Computed values

Task: estimate the PBEsol result for AuCuSn<sub>2</sub> (P-3m1, no. 164) (-3.6% uniaxial deformation along [0001]) (remark: doubtful).
Answer: energy relative to the unstrained cell 13.72 meV/atom

Q: What does MACE-MPA-0 (machine-learned potential) give for WMo7N8 (P2/m) (+3% uniaxial strain along [100])?
A: The energy relative to the unstrained cell is 13.83 meV/atom and the uniaxial stress, positive in tension is 14.47 GPa.

Task: estimate the PBEsol result for Nb3TaO8 (C222) (-2% biaxial strain in the (100) plane).
Answer: energy relative to the unstrained cell 8.198 meV/atom and mean in-plane stress, positive in tension -5.394 GPa

Task: estimate the PET-OMAD-S (machine-learned potential) result for LaTiSi<sub>2</sub> (Pmn2<sub>1</sub>, no. 31) (+1% (001) biaxial strain, out-of-plane dimension fixed).
Answer: energy relative to the unstrained cell 2.697 meV/atom and mean in-plane stress, positive in tension 2.212 GPa

Q: What does PBE+D3(BJ) give for Al4TeSeS2 (P3m1, #156) (uniaxially strained by -0.75% along [1-100])?
A: The energy relative to the unstrained cell is 0.420 meV/atom and the uniaxial stress, positive in tension is -0.662 GPa.

Task: estimate the PBE result for TiMoN2 (P-6) (+2% uniaxial strain along [11-20], other dimensions held).
Answer: energy relative to the unstrained cell 5.556 meV/atom and uniaxial stress, positive in tension 8.701 GPa

Task: estimate the PET-OMat-S (machine-learned potential) result for GeSi3C3Sn (Pm) (+1.5% uniaxial strain along [001]).
Answer: energy relative to the unstrained cell 2.696 meV/atom and uniaxial stress, positive in tension 3.949 GPa

Task: estimate the PBEsol result for InAlP<sub>2</sub> (P-4m2, no. 115) (+2.4% [001] uniaxial strain, lateral dimensions fixed).
Answer: energy relative to the unstrained cell 4.291 meV/atom and uniaxial stress, positive in tension 2.534 GPa

Task: estimate the MACE-MPA-0 (machine-learned potential) result for Ru<sub>2</sub>PtNi (P4mm, no. 99) ((001) plane strained biaxially by -2.4%).
Answer: energy relative to the unstrained cell 20.76 meV/atom and mean in-plane stress, positive in tension -10.64 GPa

Q: What does GFN1-xTB (tight binding) give for Mo<sub>4</sub>S<sub>7</sub>Se (Pm, no. 6) (+2.25% [010] uniaxial strain, lateral dimensions fixed) (remark: doubtful: it relaxed to a cell whose proportions differ from the given one's by over 8%)?
A: The energy relative to the unstrained cell is 4.028 meV/atom and the uniaxial stress, positive in tension is 3.043 GPa.

Task: estimate the PET-MAD-S 1.6 (machine-learned potential) result for CaIn (Pm-3m, no. 221) (+2% uniaxial deformation along [111]).
Answer: energy relative to the unstrained cell 2.831 meV/atom and uniaxial stress, positive in tension 1.532 GPa

Task: estimate the MACE-MPA-0 (machine-learned potential) result for InGaAl2AsSb3 (#6) (+2% strain along [010], no Poisson relaxation).
Answer: energy relative to the unstrained cell 2.806 meV/atom and uniaxial stress, positive in tension 1.500 GPa

Task: estimate the PBEsol result for CsSnBrI<sub>2</sub> perovskite (P4/mmm, no. 123) ((001) plane strained biaxially by +1.5%) (remark: doubtful).
Answer: energy relative to the unstrained cell 2.805 meV/atom

Q: What does CHGNet 0.3.0+D3(BJ) (machine-learned potential) give for BaSrTi<sub>2</sub>O<sub>6</sub> (P4/mmm, no. 123) ((001) plane strained biaxially by +1.5%)?
A: The energy relative to the unstrained cell is 4.990 meV/atom and the mean in-plane stress, positive in tension is 4.287 GPa.

Task: estimate the LDA result for KLaTi2O6 (P4/mmm) (+2% biaxial strain in the (001) plane).
Answer: energy relative to the unstrained cell 10.74 meV/atom and mean in-plane stress, positive in tension 7.550 GPa

Q: What does PET-OMAD-S (machine-learned potential) give for CuNi4FeS8 (F-43m) (+2% uniaxial strain along [111], other dimensions held)?
A: The energy relative to the unstrained cell is 3.293 meV/atom and the uniaxial stress, positive in tension is 3.601 GPa.

Task: estimate the MACE-MPA-0 (machine-learned potential) result for Li<sub>2</sub>SrNb<sub>2</sub>O<sub>7</sub> (I4/mmm, no. 139) ((001) plane strained biaxially by -1.5%).
Answer: energy relative to the unstrained cell 5.162 meV/atom and mean in-plane stress, positive in tension -4.521 GPa

Task: estimate the EAM (force field) result for Co<sub>3</sub>Pd<sub>2</sub>Ni<sub>2</sub> (R3m, no. 160) ((0001) plane strained biaxially by -0.8%).
Answer: energy relative to the unstrained cell 1.500 meV/atom and mean in-plane stress, positive in tension -2.486 GPa

Task: estimate the PET-OMAD-S (machine-learned potential) result for Ba2ZrTiO6 (P4/mmm) (-1.6% uniaxial strain along [001]).
Answer: energy relative to the unstrained cell 2.973 meV/atom and uniaxial stress, positive in tension -4.454 GPa

Q: What does PBE+D3(BJ) give for Sb<sub>4</sub>SeTe<sub>5</sub> (P1, no. 1) ((100) plane strained biaxially by +2%) (remark: doubtful: it relaxed to a cell whose proportions differ from the given one's by over 8%)?
A: The energy relative to the unstrained cell is 5.233 meV/atom and the mean in-plane stress, positive in tension is 1.324 GPa.

Q: What does GFN1-xTB (tight binding) give for ZrTi<sub>2</sub>SnS<sub>8</sub> (C2/m, no. 12) (+1.5% uniaxial deformation along [100]) (remark: doubtful: it relaxed to a cell whose proportions differ from the given one's by over 8%)?
A: The energy relative to the unstrained cell is 0.189 meV/atom and the uniaxial stress, positive in tension is 0.534 GPa.

Task: estimate the PBEsol result for Zr<sub>3</sub>HfO<sub>8</sub> (P-4m2, no. 115) (+3% (110) biaxial strain, out-of-plane dimension fixed).
Answer: energy relative to the unstrained cell 25.80 meV/atom and mean in-plane stress, positive in tension 11.63 GPa

Q: What does MACE-MPA-0 (machine-learned potential) give for CrTi<sub>2</sub>HfN<sub>4</sub> (Pmmm, no. 47) ((001) plane strained biaxially by +1%)?
A: The energy relative to the unstrained cell is 2.312 meV/atom and the mean in-plane stress, positive in tension is 3.709 GPa.

Task: estimate the PET-MAD-S 1.6 (machine-learned potential) result for a two-dimensional structure of HfZrTaSe<sub>6</sub> (biaxial strain ε<sub>∥</sub> = -0.75%).
Answer: energy relative to the unstrained cell 1.285 meV/atom and mean in-plane stress, positive in tension -0.706 N/m

Task: estimate the PET-MAD-S 1.6 (machine-learned potential) result for Bi<sub>4</sub>TeSe<sub>3</sub> (R-3m, no. 166) (+2% (0001) biaxial strain, out-of-plane dimension fixed).
Answer: energy relative to the unstrained cell 9.990 meV/atom and mean in-plane stress, positive in tension 2.617 GPa

Q: What does SevenNet-0 (machine-learned potential) give for Sn<sub>2</sub>S<sub>3</sub>Se (Ima2, no. 46) ((001) plane strained biaxially by +1%)?
A: The energy relative to the unstrained cell is 0.935 meV/atom and the mean in-plane stress, positive in tension is 0.581 GPa.

Task: estimate the EAM (force field) result for FePtNi<sub>2</sub> (Pmm2, no. 25) (+0.75% uniaxial deformation along [100]).
Answer: energy relative to the unstrained cell 0.153 meV/atom and uniaxial stress, positive in tension 0.613 GPa

Q: What does PET-MAD-S 1.6+D3(BJ) (machine-learned potential) give for a sheet of GaTe (+1% uniaxial strain in its plane, at right angles to a shortest lattice vector)?
A: The energy relative to the unstrained cell is 0.639 meV/atom and the uniaxial stress, positive in tension is 0.578 N/m.

Task: estimate the MACE-MPA-0 (machine-learned potential) result for Ti3VO8 (P-4m2) (-3% uniaxial strain along [001]).
Answer: energy relative to the unstrained cell 3.873 meV/atom and uniaxial stress, positive in tension -3.569 GPa

Task: estimate the r2SCAN result for hexagonal diamond Si (P63/mmc) (-1.5% biaxial strain in the (0001) plane).
Answer: energy relative to the unstrained cell 7.086 meV/atom and mean in-plane stress, positive in tension -3.813 GPa

Q: What does PET-MAD-S 1.6 (machine-learned potential) give for high-temperature clinoenstatite (MgSiO<sub>3</sub>) (C2/c, no. 15) (+2% [001] uniaxial strain, lateral dimensions fixed)?
A: The energy relative to the unstrained cell is 2.968 meV/atom and the uniaxial stress, positive in tension is 4.406 GPa.

Task: estimate the PBEsol result for SrFeCO<sub>2</sub> (P4/mmm, no. 123) ((100) plane strained biaxially by +2.4%) (remark: doubtful).
Answer: energy relative to the unstrained cell 10.68 meV/atom